r²SCAN run on β-Ti3Au [Pm-3n, no. 223], Ta substituting for Ti (TaTi), 1 out of 24 finished: cell length a = 5.088 angstrom, average of the 14 shortest interatomic distances from the doping site = 2.964 angstrom, ΔV_atom/V_atom = 0.266 %
PBEsol+SOC run on NaCl-type NpAs finished: DOS within ~0.2 eV of E_F = 2.756 states/eV per atom, maximum atom-resolved spin moment = 3.119 Bohr magnetons, maximum absolute local orbital moment = 3.681 Bohr magnetons [lab value: ordered moment 2.5 μB (NaCl type, single crystal, for Np, field-induced ferromagnetic state at 50 kOe, neutron diffraction)]
r2SCAN+SOC run on tetragonal Ba3Ta2O7 [I4/mmm, no. 139] finished: DOS within ~0.4 eV of E_F = 0.253 states/eV per atom
PET-OMat-S (machine-learned potential) run on V2Mo2Si7Ge [Cm] finished: polycrystalline shear modulus in the Voigt-Reuss-Hill approximation = 137.7 GPa, VRH-averaged elastic modulus E = 329.5 GPa, largest normal-mode wavenumber at the simulation cell's Brillouin-zone center = 401.9 cm⁻¹, mixing energy relative to VMoGe4 and VMoSi4 in the Cmme structure = 10.88 meV atom⁻¹, Poisson's ratio (Hill) = 0.196, isotropic aggregate V_P = 7.938 km s⁻¹
GGA-PBEsol run on rhombohedral La5NS4 [R-3m, no. 166] finished: heat of formation = -2.07 eV atom⁻¹
HSE06 run on cubic TaNi4Cu [F-43m, no. 216], neutral Cu-site vacancy (VCu), 24 atoms/cell finished: DOS within ~0.4 eV of E_F = 0.469 states/eV per atom
r²SCAN run on tetragonal ordered CaGa2.5Al1.5 [P-4m2, no. 115], neutral antisite Al on the Ga sublattice (AlGa) (site 3 of 4), 30-atom cell, μ_i = μ_i(pure element) finished: formation enthalpy = 0.18 eV
GGA-PBEsol run on tetragonal Hf2NbPd9 [P4/mmm, no. 123] finished: DOS within ~0.4 eV of E_F = 0.747 states/eV per atom
HSE06+D3(BJ) run on HfPt2S3Se3 [P3m1], Bi substituting for Se (site 2 of 3), 1 in 12 (remark: doubtful) finished: total spin moment m_s of the cell = 0.000 Bohr magnetons, maximum atom-resolved spin moment = 0.000 Bohr magnetons
r²SCAN run on tetragonal Ti4IrCu [P4/mmm, no. 123], (1 1 0) face, film thickness 4.2 Å finished: workfunction = 4.13 eV
HSEsol run on monoclinic YHf5N6 [C2/m, no. 12], (0 1 0) face, film thickness 14.5 Å finished: workfunction = 3.51 eV
GGA-PBEsol run on MgRh2Bi4 [R-3m], (10-11) surface, 11.6 Å film (remark: doubtful) finished: DOS within ~0.2 eV of E_F = 0.707 states/eV per atom